Simulation summary

Al3CuNiRu (space group P4mm) by hybrid DFT (HSE06) -> C33 196.0 GPa, C44 106.5 GPa, polycrystalline Poisson's ratio ν (Hill average) 0.276, speed of sound (longitudinal, polycrystalline) 6.424 km s⁻¹, polycrystalline shear wave velocity 3.575 km s⁻¹, Debye temperature from elastic constants 506.9 K
Ti4C2SbTe (space group P-6m2) by PET-OMat-S (machine-learned potential) -> modulus of rigidity (Hill average) 83.03 GPa, aggregate Young's modulus Y (VRH) 206.6 GPa, C11 241.2 GPa, C12 92.17 GPa, C13 78.21 GPa, C33 233.5 GPa
CdIr2Y2 (space group Immm) by N12 -> E_f -0.61 eV atom⁻¹
GaBP2 (space group P3m1) by hybrid DFT (HSE06) -> calculated lowest direct bandgap 1.208 eV